According to HSE06 on r2SCAN geometries, a Ga atom (bonded to 4 O; to 5 O without the defect; 3.53 Å from the defect) at interstitial H (charge -1; as a hydroxyl; nearest metals In at 2.6 Å, Ga at 2.8 Å, In at 2.9 Å, Ga at 3.0 Å and In at 3.1 Å) in amorphous InGaZnO_x (In/Ga/Zn molar ratio 2/3/1) (remark: such values missed their lab check; a learned potential made the glass; metals trap two of the electrons, and in HSE06 such forms are almost never as stable as charge +1; includes a lasting rearrangement of the glass; the sign means little, as η is near 1) has a ⁷¹Ga NMR quadrupolar coupling parameter C_Q of -17.0 MHz.

According to transition-state theory on r2SCAN+rVV10, a single Co adatom on Al(111) with Ga in a quarter of its top layer (remark: not checked against measurements; the adatom is metastable, as it's lower once it enters or rearranges the surface; functionals disagree on its spin; the added element's arrangement is assumed; the prefactor is assumed, and may be tenfold off; only a scale, as the barrier is under 3 kT) has a rate constant k_ex(250 °C) per path for exchange with a surface atom of 1.9e+11 s⁻¹ and a rate constant k_ex(400 °C) per path for exchange with a surface atom of 3.7e+11 s⁻¹.

At the DD-PBE0 on HSE06 geometries level, Y_Zr–Ta_Zr in m-ZrO2 (charge -1, spin 1/2, about C1 symmetry, nucleus: Zr with 7 O at 2.07 to 2.26 Å, 3.46 Å from the atom with the most spin) (remark: not checked against measurements) shows an e²qQ/h (⁹¹Zr) of -20.5 MHz.

At the HSE06 on r2SCAN+rVV10 geometries level, polar orthorhombic (Pca21) HfO2 with Sc on 6.25% of the cation sites and compensating vacancies on 1.56% of the O sites ((111) film at -3% biaxial strain, one quasi-random Hf30Sc2O63 cell, uniform polarization reversal with oxygen crossing the cation planes, through Pbcm) (remark: not checked against measurements) shows a ferroelectric switching barrier of 159.8 meV per formula unit.

According to LC-ωPBE-D3(BJ)/SMD//B3LYP-D4, the aqueous cleavage of the Si-C bond of Si(OH)3-CH2F (a cluster model of a low-k film, as made or after a plasma) by HF (3 further explicit waters, etchant at 1 mol/L, associative path) (remark: this method missed its lab check; the change with temperature is unreliable) has a log10 of the pseudo-first-order Eyring rate constant per bond in s⁻¹ at 80 °C and 1 mol/L etchant of -11.9.

At the r2SCAN + Kubo-Greenwood on PBEsol geometries level, a-Ni60Al15O25 (MQ model, initial moments aligned, static atoms) (remark: the same calculation in PBEsol missed its lab check on glasses; the cells have too few levels near the Fermi level for a sure extrapolation; its elements have begun to separate, so it may depend on the cell's size; this functional tends to overestimate metals' moments; a learned potential made the glass) shows a spin-resolved residual resistivity, spin parallel to the initial moments of 420 μΩ cm and a ρ_res of the spin channel opposite to the starting moments alone of 400 μΩ cm.

At the optB88-vdW//rev-vdW-DF2 level, SiH2I2* dissociation to SiH2I* + I* over Si-precovered, Si-terminated NbSi2(10-12) (13.7 adatoms/nm²) (1.53 nm² surface supercell) (remark: the same calculation in rev-vdW-DF2 missed its lab check on clean surfaces' barriers; the layer has a lower arrangement that the search missed; it binds differently on the clean surface) shows a ΔΔE_TS (covered − clean, each vs. gas phase) of 0.96 eV.

At the GGA-PBEsol level, interstitial H at the Σ3 (112)[1-10] symmetric tilt grain boundary in diamond-cubic Si (charge state -1, one solute atom per 1.45 nm²) (remark: not checked against measurements; no finite-size charge correction) shows an E_seg at the most stable segregation site, relative to an interstitial site in bulk Si (negative if bound) of -0.47 eV.

According to rev-vdW-DF2, the reaction Ru(Me-amd)2(CO)2* → Ru(Me-amd)(CO)2* + Me-amd* on Al-terminated RuAl(100) precovered with 14.9 Al per nm² (1.61 nm² cell, Me-amd: N,N'-dimethylacetamidinate) (remark: this method missed its lab check on clean surfaces' barriers; the surface itself rearranges; the layer is metastable; DFT didn't follow the whole path) has an activation barrier relative to the adsorbed reactant of 0.66 eV and a transition-state energy referenced to the vapour-phase reactant of -1.57 eV.

At the RPBE//rev-vdW-DF2 level, cyclo[C(CHCH2)CCHCHCH]* → cyclo[C(CHCH2)CCCHCH]* + H* on the Al-terminated (100) surface of NiAl (remark: not checked against measurements) shows an energy change of the surface reaction, each species adsorbed on its own of 0.11 eV.

According to ωB97M-V/SMD//B3LYP-D4, the aqueous cleavage of the Hf-O bond of Hf(OH)3-OTi(OH)3 (a cluster model of doped or mixed HfO2) by acid hydrolysis with H3O⁺ (reactants plus 3 explicit H2O, etchant conc. 1 M, hydrolysis route) (remark: this method missed its lab check; includes the metal's uptake of water; the metal may hold too few waters; forms with a further bridge, which can be much lower, were left out) has a ΔG_TS relative to the free reactants for Hf–O bond scission at 25 °C of -12.1 kJ/mol.

According to ωB97M-V/C-PCM//B3LYP-D4, aqueous acid attack by H3O⁺ on cluster-modeled Y2O3 (Y(OH)2(H2O)-OY(OH)2(H2O)) with hydrolytic Y-O bond rupture (reactants plus 3 explicit H2O, etchant conc. 1 M, hydrolysis route) (remark: this method missed its lab check; includes the metal's uptake of water; the metal may hold too few waters; forms with a further bridge, which can be much lower, were left out) has a relative Gibbs energy of the pre-reactive complex (25 °C, separated reactants as zero) of -189.1 kJ/mol, a ΔG_TS relative to the free reactants for Y–O bond scission at 25 °C of -123.4 kJ/mol and a relative Gibbs energy of the post-reaction complex (25 °C, separated reactants as zero) of -136.4 kJ/mol.

According to LAK on r2SCAN geometries, a Ga atom (bonded to 4 O; 3.43 Å from the defect) at interstitial H (charge -1; as a hydroxyl; nearest metals Zn at 2.2 Å, Zn at 2.3 Å, Zn at 2.4 Å, Zn at 2.5 Å and Zn at 2.8 Å) in Ga-Zn-O in the amorphous phase (Ga:Zn at. ratio 1:1) (remark: such values missed their lab check; a learned potential made the glass; metals trap two of the electrons; includes a lasting rearrangement of the glass) has a ⁷¹Ga NMR quadrupolar coupling parameter C_Q of 20.0 MHz.

According to r2SCAN with HSE06 band edges, the point defect Pt_Y in Al3YN4 [Cm] (atomically ordered alloy) (remark: spin-orbit coupling matters here, and is left out; less sure for a partly filled d or f shell; a charge may not be stable; an unsure finite-size correction; the carriers may be the host's own; the host's gap may be too narrow) has a (+2/+3) CTL above the VBM of 0.07 eV and a (+2/+3) CTL below the CBM of 3.64 eV.

At the r2SCAN ΔSCF on r2SCAN+rVV10 geometries level, an F atom (in F5Mo; bonded to Mo, and to In of the surface) of reacted MoF6 (split into F5MoO (with O from the slab, on In) and F (on In)) on hydroxylated bixbyite In2O3(111), with 3.4 bridging OH per nm² (coverage 0.56 per nm²) (remark: its lab check passed, but had no case like this; other products may be lower) shows a F 1s BE (vs. E_vac of the adsorbate-free surface, one-point calibration to experiment) of 689.26 eV.

According to optB86b-vdW on r2SCAN geometries, Cd diffusing by the vacancy mechanism in CoSi2 [Fm-3m] (on the Si sublattice, in a pair with one Si vacancy) (remark: the same calculation in r2SCAN missed its lab check; a structure wasn't relaxed in its final electronic state) has a Q at fixed vacancy concentration of 0.75 eV.

At the r²SCAN level, Os_i diffusion in Ni2Si [Pnma] (lattice constants ordered as b < a < c) (remark: not checked against measurements) shows a diffusion barrier along [010] of 2.04 eV and a transition-state solution energy of Os, highest saddle, vs. elemental bulk Os of 5.79 eV.

At the harmonic transition-state theory on RPBE//rev-vdW-DF2 level, the reaction Pt(CH3)2(Cp)* → Pt(CH3)(Cp)* + CH3* on Pt(111) (remark: an adsorbate's ring lies on the surface, and has nearly left its metal) shows a log₁₀ of the forward rate constant k_f (s⁻¹) at 200 °C of 4.2, a log₁₀ of the forward rate constant k_f (s⁻¹) at 300 °C of 5.6, a log₁₀ of the forward rate constant k_f (s⁻¹) at 400 °C of 6.6 and a log10 of the reverse rate coefficient in s⁻¹ per surface site at 300 °C, for unit coverages of the reacting species of 2.5.

According to DLPNO-CCSD(T)/CBS//B3LYP-D4 plus ωB97M-V/SMD solvation, the aqueous cleavage of the Si-N bond of Si(NH2)2F-NHSiH3 (a cluster model of silicon nitride) by HCl (3 further explicit waters, etchant at 1 mol/L, its parts already together, associative path) (remark: this method missed its lab check; probably overstates the barrier, as another protonated group would leave first; another of the molecules may react from a side branch more easily; ωB97M-V's Si-N barriers are far below those from measured etch rates) has an effective activation Gibbs energy at 25 °C (maximum rise above the lowest preceding minimum, reactants included) of 77.5 kJ/mol and a per-bond log10 TST rate (rate in s⁻¹) for 1 M preassociated etchant at T = 25 °C of -0.8.

At the r2SCAN+rVV10 level, the band of the C-C stretch of CH3 bonded to C (mixed with the rock of CH3 bonded to C; the higher in wavenumber of 2 such; 2 modes per cell) at the reacting site after the step O-H* + SiMe3(NEt2) → O-SiMe2(NEt2)* + CH4 on a-SiO2 with 4.1 surface OH sites per nm² (1.5 nm² supercell) (remark: not checked against measurements; one small patch, and a learned potential made the glass; the product may have lower forms) shows an out-of-plane IR intensity per cell of 3.7 km/mol.

According to ωB97M-V/SMD//B3LYP-D4, the 1st TS for In-N cleavage with HF2⁻(aq) as the etching species and the In(NH2)2(NH3)-NHIn(NH2)2(NH3) cluster standing in for InN (3 further explicit waters, etchant at 1 mol/L, a path on which the metal first binds the new group; at this point: In-F forms) has a WBI of the In–N bond to the leaving group of 0.46, an IAO charge on the central In atom of 1.44 e, a leaving-nitrogen IAO charge of -1.00 e and a forming-bond In–F Wiberg index of 0.13.

According to HSE06 on r2SCAN geometries, an O atom (bonded to 2 In and 1 Zn at 1.93 to 2.14 Å) in amorphous InGaZnO_x (In/Ga/Zn molar ratio 2/1/3) (non-defective cell, melt-quench realization 3) (remark: such values missed their lab check; a learned potential made the glass) has a ¹⁷O quadrupolar coupling constant C_Q of 4.71 MHz.

According to HSE, a Si dangling bond with back-bonds to two Si and one Ge near the interface between the HfO2/SiO2 bilayer and Si0.5Ge0.5(001) pseudomorphic to Si (0.6 Å into the Si0.5Ge0.5 from interface 4, the lower (001) face of Si0.5Ge0.5 against SiO2, total charge +1, reaction: Si-H + H in a bond of the channel → bare Si + H2) (remark: one path at one site in one model; this method missed its lab check) has an energy of the reaction's starting state measured from an isolated uncharged dangling bond, H2 in vacuum and a hole at the Si0.5Ge0.5 valence-band top of 0.23 eV, a transition state (TS) energy with the zero set at the non-interacting neutral dangling bond, gas-phase H2 and Si0.5Ge0.5 valence-band-edge hole of 0.96 eV and a ΔE of the final state (reference: dangling bond alone at q = 0, free H2, one hole at the Si0.5Ge0.5 VBM) of 0.62 eV.

At the r2SCAN+rVV10 level, the band of the Al-Cl stretch of Cl bonded to Al and Ir (one mode per cell) at the reacting site after the step AlCl3 → AlCl2* + Cl* on pristine Ir(111) (1.0 nm² supercell) (remark: such values missed their lab check in r2SCAN+rVV10; the product may have lower forms) shows a harmonic vibrational wavenumber ν̃ of 387 1/cm.

At the r2SCAN on r2SCAN+rVV10 geometries level, intact adsorbed SiH2(NHtBu)2 on clean NiSi(010) slab (Miller indices referred to the Pnma cell with b shortest) (at a coverage of 0.44/nm²) (remark: the thin slab distorts; the surface is metastable, as it has a lower form) shows a WF after adsorption of 3.90 eV.

At the HISS level, Sc_Ga–Li_Ga in alpha-GaN (total magnetic moment 1 μB for q = -1 and 0 μB for q = -2) (remark: this method missed its lab check) shows a (-2/-1) CTL above the VBM of 1.55 eV and a (-2/-1) CTL below the CBM of 2.51 eV.

According to PBE0-D3(BJ)/SMD//B3LYP-D4, aqueous-phase scission of the silicon–oxygen bond in SiF3-OSi(OH)3 (a molecular model for SiO2) by the F⁻ ion (without additional explicit water molecules, etchant 1 mol L⁻¹, associative route) (remark: this method missed its lab check; with so few waters the separated reactants lie too high, so the etchant seems too reactive) has a relative Gibbs energy of the pre-reactive complex (25 °C, separated reactants as zero) of -54.0 kJ/mol, a relative Gibbs energy of TS1 (Si-F formation, 25 °C, separated reactants taken as zero) of -48.7 kJ/mol, a G(adduct intermediate) − G(separated reactants) at 25 °C of -110.4 kJ/mol and a relative Gibbs energy of the post-reaction complex (25 °C, separated reactants as zero) of 32.3 kJ/mol.

At the r²SCAN level, the N-P pair (interstitial N and P on Ru's site) in Ru [P63/mmc] (96-site supercell, 4.45 Å apart, sharing 1 host neighbour, N beside 6 Ru) shows an off-center displacement of P of 0.24 Å.

At the optB88-vdW//rev-vdW-DF2 level, the surface reaction Hacac(ads) → acac(ads) + H(ads) on Rh(100) (Hacac: acetylacetone (enol), acac: acetylacetonate) (remark: the same calculation in rev-vdW-DF2 missed its lab check) shows an activation barrier relative to the adsorbed reactant of 0.93 eV and a transition-state energy referenced to the vapour-phase reactant of -1.18 eV.

At the r2SCAN+rVV10 level, the etch step (*N)2(*NH)SiH + HCl(g) → (*N)2(*NH)SiCl + H2(g) (HCl replacing H) on β-Si3N4(0001) with 6.0 × 10¹⁴ Si-H and 6.0 × 10¹⁴ NH cm⁻² (1.50 nm² supercell) (remark: charges from the smooth valence density) shows a Bader charge on the reacting Si in the TS of 3.03 e and a Bader charge on the reacting Cl in the TS of -0.68 e.

At the r²SCAN level, an extra Ni atom in amorphous Y2O3 (charge +3, mean over cells' lowest sites) (remark: this method missed its lab check; a learned potential made the glass) shows a d_min(Ni–X), X = any neighbouring atom of 1.83 Å.

According to optB86b-vdW on r2SCAN geometries, the point defect Cr_Ti in Ti5Si3 [P63/mcm] (lowest-energy inequivalent site, rich limits bounded by the elemental phases or spontaneous vacancy formation, competing compounds not considered) (remark: not checked against measurements) has a solution energy of Cr under Ti-rich conditions, relative to bulk Cr of 0.49 eV and a solution energy of Cr under Si-rich conditions, relative to bulk Cr of -0.75 eV.